Computed values

W4 cluster on Ir(111) (lowest form found, unreacted with the surface) was studied in r2SCAN+rVV10 (remark: this method missed its lab check), where its binding energy per atom relative to isolated adatoms (positive = bound) equals 0.24 eV, its dissociation energy for loss of one atom as an isolated adatom equals 0.18 eV, its E/atom above the bulk metal equals 1.45 eV, its average binding energy per atom of the supported cluster, free-atom reference (positive = bound) equals 6.90 eV and its energy to split into supported clusters of 2 and 2 atoms equals 1.47 eV.
An In atom (neighbours O at 2.08, 2.11, 2.11, 2.14 and 2.34 Å; nearest metal In at 3.30 Å; 2.76 Å from the defect) at interstitial H (charge +1; as a hydroxyl; nearest metals Ga at 2.4 Å, In at 2.7 Å, In at 2.8 Å, Ga at 2.9 Å and Zn at 3.0 Å) in amorphous multicomponent oxide with In, Ga and Zn cations in a mole ratio of 2:1:1 was studied in r2SCAN (remark: not checked against measurements; a learned potential made the glass; without the cell's charged background, about 0.2 eV higher per unit of positive charge; with the core hole its sign may differ), where its In 1s BE shift (initial state only) vs. mean In BE of the defect-free film equals -0.01 eV and its initial-state contribution to the In 1s binding energy shift, referenced to the same atom with no defect present equals 0.36 eV.
H on Si's site in β-MoSi2 (space group P6222) was studied in r2SCAN (remark: this charge state isn't settled; may be far off, from a poor partition), where its Bader charge on H for defect charge state q = -3 equals -0.31 e.
Within ωB97X-D3(BJ), gaseous ZnMe(NCO)⁻ (doublet, anion of: (isocyanato)(methyl)zinc) is found to have a distance from the zinc centre to a ligand carbon atom of 2.031 angstrom, a distance between the zinc and nitrogen atoms of 1.989 angstrom and a C–Zn–N angle of 118 deg.
an isolated H⁰–V⁰ atom pair (lowest electronic state found, head-on collision, by centre-of-mass energy) was studied in scalar-relativistic MP2 (remark: not checked against measurements), where its r_min(E = 1000 eV) equals 0.1443 angstrom and its r_min(E = 3000 eV) equals 0.0697 angstrom.
Within PBEsol ΔSCF on r2SCAN+rVV10 geometries, an Al atom (in CH3AlCl; bonded to C and Cl, and to 2 Ru of the surface) of reacted AlMeCl2 (split into CH3AlCl (on Ru) and Cl (on Al and Ru)) on bare RuAl(110) surface (coverage 1.00 per nm²) (remark: not checked against measurements; other products may be lower) is found to have a core-level Al 2p3/2 binding-energy shift (relative to Al bonded to C and 2 Cl in gaseous AlMeCl2, after adding the adsorbate-free surface's work function) of -3.73 eV.
A N monovacancy neighboring a C-for-N substitution (VN–CN) in w-AlN (charge +3, spin 1/2, about Cs symmetry) was studied in PBEsol on HSE06 geometries, where its net unpaired spin on all aluminum atoms combined equals 0.11 electrons, its net unpaired spin on all carbon atoms combined equals 0.55 electrons and its net unpaired spin on all nitrogen atoms combined equals 0.34 electrons.
Within RPBE on r2SCAN geometries, a PKA on the N sublattice of N4Si3 (β-Si3N4 structure, on a threefold axis, bonded to 3 Si, 182-atom cell at 0 K, kicked about 3° off [-1010], 50° from pointing at a bonded neighbour, on a line that passes 1.3 Å from the Si atom 1.1 Å ahead, one trajectory after a recoil of 14.3 eV) (remark: not checked against measurements) is found to have a trajectory maximum of E_pot − E_pot(perfect crystal) of 11.52 eV.
Within r2SCAN, an O atom (bonded to 2 In, 1 Ga and 1 Zn; 3.03 Å from the defect) at interstitial H (charge -1; as H on metal; nearest metals Zn at 1.5 Å, Ga at 2.5 Å, Ga at 2.7 Å, In at 2.9 Å and Ga at 3.0 Å) in amorphous InGaZnO4 (cooled at 3 K/ps) (remark: not checked against measurements; a learned potential made the glass; usually not the lowest form at this charge; includes a lasting rearrangement of the glass; without the cell's charged background, about 0.2 eV higher per unit of positive charge; with the core hole its sign may differ) is found to have an O 1s BE shift (initial state only) vs. mean O BE of the defect-free film of 0.37 eV and an initial-state contribution to the O 1s binding energy shift, referenced to the same atom with no defect present of 0.19 eV.
Within HSE06 ΔSCF on r2SCAN+rVV10 geometries, a Br atom (bonded to B; accepting an H bond from O; one of 3 alike) of intact adsorbed BBr3 on α-cristobalite SiO2(101) with 4.9 single silanols per nm² (coverage 0.61 per nm²) (remark: not checked against measurements) is found to have a ΔEB(Br 3d5/2) relative to B-bonded Br in BBr3 gas of -1.69 eV.
interstitial hydrogen in amorphous indium gallium zinc oxide (In:Ga:Zn = 5:1:3) (168-atom sample no. 1, Fermi level at the conduction band minimum, against ½H2) was studied in HISS (remark: a learned potential made the glass; the activation energy is too high, to judge by measurements), where its sum of the lowest formation energy and the long-range migration barrier, charge +1 equals 0.46 eV.
orthorhombic Ru5Si3 (space group No. 55) (r2SCAN structure, axes c < a < b) was studied in r2SCAN+SOC + Boltzmann transport with a constant mean free path (remark: not checked against measurements), where its three-axis average of the transverse orbital MR at a field-mean free path product of 100 T nm equals 2.3 %, its three-axis average of the transverse orbital MR at a field-mean free path product of 1000 T nm equals 62 %, its orbital LMR at B × MFP = 100 T nm (mean of three axes) equals 0.70 % and its orbital LMR at B × MFP = 1000 T nm (mean of three axes) equals 12 %.
The reaction B2H6(g) → BH3* + BH3(g) (dissociative adsorption) at the two atoms of one dimer (bare Si and bare Si) on otherwise H-covered Si(001)-2×1, with one Ga atom in the nearest like top site that isn't bonded to the site (no H on Ga, 2.36 nm² cell) was studied in r2SCAN+rVV10, where its d(B-Si) of the new bond, product equals 2.26 angstrom.
Within r2SCAN, Si-terminated fluorite CoSi2(111) with one surface Co vacancy per cell (cut with its top layer 0.77 Å above the next (Co) layer, 147 Å² surface cell) (remark: not checked against measurements) is found to have a k∥-conserving fraction of electron reflection of 0.60 and an interband share of electron reflection of 0.45.
Within transition-state theory on rev-vdW-DF2//r2SCAN+rVV10, the reaction MoO2Cl2 → MoO2Cl* + Cl* at a full inhibitor layer of ethanol (bound by EtOH → C2H5O* + ½ H2; 5.7 per nm²), less one molecule per cell, on clean Ru(0001) surface (1.57 nm² cell, gas at 10 Pa) (remark: not checked against measurements; from a constrained structure, not a true saddle; the adsorbed precursor is ionized, so this holds only at about one per cell; the inhibitors move aside, over an unknown barrier; the top may be a constrained point on the way into the layer; with estimated vibrations) is found to have a log₁₀ of the net reaction rate per surface site (s⁻¹) at 250 °C, side reactions ignored of 0.4, a log₁₀ of the net reaction rate per surface site (s⁻¹) at 400 °C, side reactions ignored of 0.2 and a log₁₀ of the net reaction rate per surface site (s⁻¹) at 550 °C, side reactions ignored of 0.1.
Within HSE06-D3//r2SCAN+rVV10, TaF5 adsorbed on OH-terminated amorphous Al2O3 (7.2 OH nm⁻²) (coverage 0.90 per nm², intact) (remark: not checked against measurements; one small patch, and a learned potential made the glass; counts from the monomer, though the vapour can be largely dimers; the surface is metastable, as it has a lower form; a bond of the surface opens) is found to have an adsorption energy (negative if bound) of -2.38 eV.
Within B2GP-PLYP-D3(BJ)//ωB97X-D3(BJ), the gas-phase dissociative electron attachment e⁻ + InCl2(Me-amd) → InCl(Me-amd)⁻ + Cl (Me-amd: N,N'-dimethylacetamidinato) (remark: not checked against measurements) is found to have a thermodynamic threshold (T = 0 K) of 1.77 eV.
Within rev-vdW-DF2, *MoO2Cl2 → *MoOCl2 + *O over Mo(110) (remark: this method missed its lab check; the saddle has no imaginary mode on a rigid slab; it probably has a faster way to split; further bonds break past the saddle) is found to have an activation barrier relative to the adsorbed reactant of 0.29 eV and an ETS − E(gas-phase reactant) of -4.70 eV.
Within r2SCAN+rVV10, the reaction ZnEt2 → ZnEt* + Et* (dissociative adsorption) on bare W(110) (1.13 nm² cell) is found to have a change in the pre-reaction adsorption energy on including ZPE of -0.02 eV and a change in zero-point energy from the separated reactants to the product of -0.06 eV.
The initial uptake of (2,4-dimethylpentadienyl)(ethylcyclopentadienyl)ruthenium after the inhibitor butanal (100 Pa; a full layer wherever it stays) on bare TiN(100) versus amorphous SiO2 with 4.1 OH per nm² (precursor at 10 Pa) was studied in transition-state theory on optB88-vdW//r2SCAN+rVV10 (no better than guessing on published processes) (remark: r2SCAN+rVV10 missed its lab check on sticking probabilities; first steps on ideal surfaces, not a film's selectivity; one patch of a glass that a learned potential made; the slab has a lower form; this approach missed its lab check on selectivity; uptake on SiO2 is rough; uptake on TiN(100) may be too low), where its log10(rate on TiN(100) / rate on SiO2) at 250 °C equals -53.4 and its log10(rate on TiN(100) / rate on SiO2) at 350 °C equals -45.8.
the gas-phase dissociative ionization e⁻ + NiF(dmamp) → NiF + dmamp⁺ (rearranged) + 2 e⁻ (dmamp: 1-dimethylamino-2-methyl-2-propoxo) was studied in r2SCAN-D4//ωB97X-D3(BJ) (remark: not checked against measurements; an electronic state is unsure), where its thermodynamic threshold (T = 0 K) equals 9.70 eV.
gaseous MoO2Cl2(OMe2) (name: dichloro(dimethyl ether)dioxomolybdenum) was studied in ωB97X-D3(BJ), where its ZPE equals 2.517 eV.
Within CCSD(T)//ωB97X-D3(BJ), the gas-phase dissociative ionization e⁻ + Rh(CO)2(NO) → Rh(CO)(NO) + CO⁺ + 2 e⁻ (remark: not checked against measurements; some of this molecule's thresholds have a large triples correction) is found to have a thermodynamic threshold (T = 0 K) of 15.06 eV.
an isolated In⁰–Hf⁰ atom pair (lowest electronic state found, spin-unrestricted) was studied in scalar-relativistic r2SCAN, where its total spin squared ⟨S²⟩ at an interatomic distance of 0.4 Å equals 3.76, its total spin squared ⟨S²⟩ at an interatomic distance of 0.45 Å equals 3.76, its total spin squared ⟨S²⟩ at an interatomic distance of 0.5 Å equals 3.76, its total spin squared ⟨S²⟩ at an interatomic distance of 0.6 Å equals 3.79, its total spin squared ⟨S²⟩ at an interatomic distance of 0.7 Å equals 3.77 and its total spin squared ⟨S²⟩ at an interatomic distance of 0.8 Å equals 3.83.
A full inhibitor layer of trichloro(propyl)silane (bound by Si(nPr)Cl3 + H* → SiC3H7Cl2* + HCl) on amorphous HfO2 surface with an OH density of 6.7 nm⁻² (1.19 nm² cell, 2.5 molecules per nm²) was studied in HSE06-D3(BJ)//r2SCAN+rVV10 (remark: r2SCAN+rVV10 missed its lab check on layers' densities and losses; one patch of a glass that a learned potential made), where its average ΔE of reaction per molecule equals -0.95 eV and its reaction energy for re-adsorption of the most weakly bound molecule equals -0.75 eV.
Within B3LYP-D4/C-PCM, the first transition state in the aqueous cleavage of the Si-N bond of Si(NH2)3-N(SiH3)2 (a cluster model of silicon nitride) by HF (3 further explicit waters, etchant at 1 mol/L, associative path; at this point: Si-F forms) is found to have a Si(central)–N(leaving) bond length of 1.729 angstrom, an imaginary-mode frequency νi (magnitude) of 112 1/cm, a r(Si–F, forming) of 2.288 angstrom and a ∠(forming bond, bond to LG) of 80 deg.
Within r2SCAN on r2SCAN+rVV10 geometries, a surface Ni atom (bonded to 6 Al and 3 Ni, and to O of the adsorbate; 0.2 Å below the adsorbate-free surface's top heavy atom; one of 2 alike) beside intact adsorbed O3 on bare NiAl(110) surface (coverage 1.08 per nm²) (remark: at best metastable, as a reacted form is lower) is found to have a Q_Bader of Ni (ground state) of -1.32 e and a Bader charge on Ni in the core-hole state, including the charge of the hole of -0.62 e.
RuCl(CO)2 adsorbed on Ru/Si-terminated CsCl-type RuSi(110) was studied in rev-vdW-DF2, where its net charge of the adsorbed species by Bader analysis equals -0.75 e, its adsorption-induced work function shift Δφ for a surface area of 0.97 nm² per adsorbate equals 0.49 eV and its highest harmonic wavenumber of the adsorbate equals 1983 1/cm.
Within r2SCAN+rVV10, Y/Ta co-doped tetragonal HfO2 (P42/nmc) with 6.25% Y and 6.25% Ta on the cation sites (clamped to the polar phase's (001) plane at -2% biaxial strain, in its own lowest orientation, one quasi-random Hf28Y2Ta2O64 cell) (remark: not checked against measurements; the tetragonal cell is distorted, and is tetragonal only on average) is found to have a shortest edge length of the pseudo-cubic unit cell of 4.929 angstrom, a middle pseudocubic lattice parameter of 5.134 angstrom and a longest pseudocubic lattice constant of 5.262 angstrom.
Within PBE0-D3(BJ)//ωB97X-D3(BJ), the gas-phase dissociation SOF → SO + F (remark: not checked against measurements) is found to have a bond strength (BDE, 0 K) of 3.62 eV.
the aqueous oxidation of the Si-Si bond of Si(BH3⁻)(SiH3)(OH)-SiH3 (a cluster model of silicon with boron) by H2O2 (3 further explicit waters, etchant at 1 mol/L, one-step oxidation) was studied in ωB97M-V/SMD//B3LYP-D4 (remark: this method missed its lab check), where its reactant complex (RC) electronic energy relative to infinitely separated reactants equals -39.4 kJ/mol, its electronic energy of the transition state relative to the separated reactants (2 Si-O bonds form, Si-Si breaks, O-O breaks and 5 H transfers) equals 74.8 kJ/mol and its electronic energy of the product complex relative to the isolated reactants equals -570.5 kJ/mol.
P on C's site next to interstitial H in 4H-SiC (space group P63mc) (4H polytype, charge +1, spin 1/2, on the hexagonal site of C, about Cs symmetry, nucleus: Si with 3 C at 1.85 to 1.86 Å, 1 H at 1.95 Å and 1 P at 2.16 Å, 1.95 Å from the atom with the most spin) was studied in HSE06 (remark: this charge is never the stable one), where its atomic spin population (Voronoi partitioning) equals 0.048 electrons, its s contribution to the site's PAW-sphere spin magnetisation equals 0.007 electrons, its p-projected spin magnetization within the atom's PAW sphere equals 0.008 electrons and its d contribution to the site's PAW-sphere spin magnetisation equals 0.013 electrons.